Calculated properties

According to B2GP-PLYP-D3(BJ)//ωB97X-D3(BJ), the gas-phase dissociative electron attachment e⁻ + InH(NMe3) → In(NMe3)⁻ (as loosely held pieces) + H (remark: not checked against measurements; another form is lower in this method) has a reaction threshold energy from thermochemistry at 0 K of 2.59 eV. According to CCSD(T)//ωB97X-D3(BJ), the gas-phase dissociative electron attachment e⁻ + TiF4(OH2) → TiF3(OH2) + F⁻ (remark: not checked against measurements; some of this molecule's thresholds have a large triples correction) has a reaction threshold energy from thermochemistry at 0 K of 2.17 eV. At the CCSD(T)//ωB97X-D3(BJ) level, the gas-phase ion-pair formation e⁻ + GaF3(NHMe2) → GaF3⁻ + HNMe2⁺ + e⁻ (remark: not checked against measurements) shows a reaction threshold energy from thermochemistry at 0 K of 8.42 eV. At the CCSD(T)//ωB97X-D3(BJ) level, the gas-phase dissociative ionization e⁻ + SiPhCl3 → SiPhCl2 + Cl⁺ + 2 e⁻ (remark: not checked against measurements) shows a reaction threshold energy from thermochemistry at 0 K of 17.64 eV. At the PBE0-D3(BJ)//ωB97X-D3(BJ) level, the gas-phase ion-pair formation e⁻ + CrO2H(NMe2) → CrO2H⁻ + NMe2⁺ (rearranged) + e⁻ (remark: not checked against measurements; the double hybrid and the other functionals disagree) shows a reaction threshold energy from thermochemistry at 0 K of 5.90 eV. According to CCSD(T)//ωB97X-D3(BJ), the gas-phase ion-pair formation e⁻ + SbCl3(OMe2) → SbCl2(OMe2)⁺ + Cl⁻ + e⁻ (remark: not checked against measurements) has a reaction threshold energy from thermochemistry at 0 K of 6.52 eV. At the PBE0-D3(BJ)//ωB97X-D3(BJ) level, the gas-phase dissociative ionization e⁻ + CoCp(C2Me2) → Co(C2Me2)⁺ + Cp + 2 e⁻ (C2Me2: 2-butyne) (remark: not checked against measurements; a ground state's spin is unsure) shows a reaction threshold energy from thermochemistry at 0 K of 9.78 eV. At the CCSD(T)//ωB97X-D3(BJ) level, the gas-phase dissociative ionization e⁻ + TiCp(NH2)2 → Ti(NH2)2 + Cp⁺ + 2 e⁻ (remark: not checked against measurements) shows a reaction threshold energy from thermochemistry at 0 K of 12.89 eV. At the CCSD(T)//ωB97X-D3(BJ) level, the gas-phase ion-pair formation e⁻ + TaCl(NMe2) → TaCl⁻ + NMe2⁺ (rearranged) + e⁻ (remark: not checked against measurements; a ground state's spin is unsure) shows a reaction threshold energy from thermochemistry at 0 K of 8.88 eV. According to B2GP-PLYP-D3(BJ)//ωB97X-D3(BJ), the gas-phase dissociative ionization e⁻ + VH(NHMe)3 → VH(NHMe)2 + NHMe⁺ (rearranged) + 2 e⁻ (remark: not checked against measurements) has a reaction threshold energy from thermochemistry at 0 K of 9.32 eV. According to r2SCAN-D4//ωB97X-D3(BJ), the gas-phase dissociative ionization e⁻ + Te(NHMe)(NEtMe) → Te(NEtMe)⁺ + NHMe + 2 e⁻ (remark: not checked against measurements; a ground state's spin is unsure) has a reaction threshold energy from thermochemistry at 0 K of 9.04 eV. At the ωB97M-V//ωB97X-D3(BJ) level, the gas-phase dissociative ionization e⁻ + Nb(O)Et3 → NbEt3 + O⁺ + 2 e⁻ (remark: not checked against measurements) shows a reaction threshold energy from thermochemistry at 0 K of 21.49 eV. At the r2SCAN-D4//ωB97X-D3(BJ) level, the gas-phase dissociative electron attachment e⁻ + Ge(hmds)(OH) → Ge(hmds) + OH⁻ (hmds: bis(trimethylsilyl)amido) (remark: not checked against measurements) shows a reaction threshold energy from thermochemistry at 0 K of 2.67 eV. According to CCSD(T)//ωB97X-D3(BJ), the gas-phase DEA channel Co(O2CH)2 + e⁻ → Co(O2CH)⁻ (rearranged) + O2CH (remark: not checked against measurements) has a reaction threshold energy from thermochemistry at 0 K of 3.88 eV. At the B2GP-PLYP-D3(BJ)//ωB97X-D3(BJ) level, the gas-phase dissociative ionization e⁻ + Ti(NMe2)3(OSiH3) → Ti(NMe2)2(OSiH3) + NMe2⁺ (rearranged) + 2 e⁻ (remark: not checked against measurements) shows a reaction threshold energy from thermochemistry at 0 K of 9.30 eV. At the ωB97M-V//ωB97X-D3(BJ) level, the gas-phase dissociative ionization e⁻ + FeCpEt(CO)2 → FeEt(CO)2 + Cp⁺ + 2 e⁻ (remark: not checked against measurements) shows a reaction threshold energy from thermochemistry at 0 K of 11.56 eV. At the ωB97M-V//ωB97X-D3(BJ) level, the gas-phase dissociative ionization e⁻ + Pd(OH)(hfac) → Pd(hfac) + OH⁺ + 2 e⁻ (hfac: hexafluoroacetylacetonato) (remark: not checked against measurements) shows a reaction threshold energy from thermochemistry at 0 K of 15.21 eV. According to CCSD(T)//ωB97X-D3(BJ), the gas-phase ion-pair formation e⁻ + SiH3(NsBu2) → SiH2(NsBu2)⁺ + H⁻ + e⁻ (remark: not checked against measurements) has a reaction threshold energy from thermochemistry at 0 K of 8.98 eV. According to ωB97M-V//ωB97X-D3(BJ), the gas-phase dissociative ionization e⁻ + ZrH(iPr)3 → ZrH(iPr)2⁺ (rearranged) + iPr + 2 e⁻ (remark: not checked against measurements) has a reaction threshold energy from thermochemistry at 0 K of 7.95 eV. According to r2SCAN-D4//ωB97X-D3(BJ), the gas-phase ion-pair formation e⁻ + TeMe(OtBu) → Te(OtBu)⁺ + CH3⁻ + e⁻ (remark: not checked against measurements) has a reaction threshold energy from thermochemistry at 0 K of 9.96 eV. According to ωB97M-V//ωB97X-D3(BJ), the reaction MoCl5(py)(g) + e⁻ → MoCl5⁻(g) + C5H5N(g) (py: pyridine) (remark: not checked against measurements; far from the other functionals) has a reaction threshold energy from thermochemistry at 0 K of -3.29 eV. At the CCSD(T)//ωB97X-D3(BJ) level, the gas-phase ion-pair formation e⁻ + SiF(NMe2) → SiF⁻ + NMe2⁺ (rearranged) + e⁻ (remark: not checked against measurements) shows a reaction threshold energy from thermochemistry at 0 K of 9.13 eV. According to B2GP-PLYP-D3(BJ)//ωB97X-D3(BJ), the gas-phase ion-pair formation e⁻ + Ti(CH2tBu)Cl3 → Ti(CH2tBu)Cl2⁺ (rearranged) + Cl⁻ + e⁻ (remark: not checked against measurements) has a reaction threshold energy from thermochemistry at 0 K of 7.65 eV. At the ωB97M-V//ωB97X-D3(BJ) level, the gas-phase dissociative electron attachment e⁻ + SbCl2(NEt2) → SbCl2 + NEt2⁻ (remark: not checked against measurements) shows a reaction threshold energy from thermochemistry at 0 K of 1.69 eV.